DFT results

N12-SX gives the (110) surface of Zn2SeTe (I-42d) (14.5 Å film) a valence band maximum below the vacuum level of 5.77 eV.
DFT (r2SCAN) predicts that Se substituting for Te (site 2 of 3) in Sc3SiTe2 (C2/m) (1 in 12) has a ΔE_sub of -0.79 eV.
DFT-PBEsol gives the Ni_Si defect in Si2CN4 (#41) (12.5% Ni substitution) a net spin magnetisation per cell of 3.981 μ_B and a largest single-site spin moment (m_max) of 1.714 μ_B.
BLYP gives the neutral Va_Mn defect in HfMn2Pt9 (#123) (24-atom simulation cell) a N(E) within ~0.4 eV of EF of 0.785 states/eV per atom, a spin polarization P close to the Fermi level of 18.49 %, a net spin magnetisation per cell of 11.81 μ_B and a largest single-site spin moment (m_max) of 3.773 μ_B.
hybrid DFT (HSE06) gives Se substituting for Ni in wolframite-type NiMoO4 (P2/c) (1 in 4) (remark: not the ground state) a computed E_gap (HOMO-LUMO) of 1.419 eV, a net spin magnetisation per cell of 4 μ_B and a largest single-site spin moment (m_max) of 1.746 μ_B.
DFT (r2SCAN) gives Y2SeSTe (Imm2) a GH of 24.31 GPa, a VRH Young's modulus of 62.00 GPa, an alloy formation enthalpy from the Immm parent compounds Y2Se2Te and Y2S2Te of 11.67 meV/atom, a ν_VRH of 0.275, an isotropic aggregate VP of 4.210 km s⁻¹ and a polycrystalline transverse sound velocity of 2.344 km s⁻¹.
OFR2 predicts that the Se_Bi defect in IrAgBi2O8 (#10) (site fraction 1/4) has a N(E) within ~0.4 eV of EF of 0.496 states/eV per atom.
optPBE-vdW predicts that RhAsP (#14) has a hole effective mass mh* harmonically averaged over directions of 0.242 m0 and a median photon energy hν for optical transitions of 2.896 eV.
DFT (r2SCAN) gives Mg4STe3 (#31) a unit cell dimension a of 8.871 Å, a lattice parameter b of 7.678 Å and a c-axis lattice parameter of 7.196 Å.
hybrid DFT (HSE06) gives CsRbNaAs (P63mc) an average volume per atom of 39.3 Å^3/atom.
DFT-PBEsol predicts that the neutral Y_In defect in Y3RhPd2In2Sn (#8) (27-atom simulation cell) has a N(E) within ~0.4 eV of EF of 0.599 states/eV per atom.
hybrid DFT (HSE06) predicts that a (010)-oriented ScPdAg surface (#63) (13.7 Å thick layer) has a computed E_gap of 0.00 eV.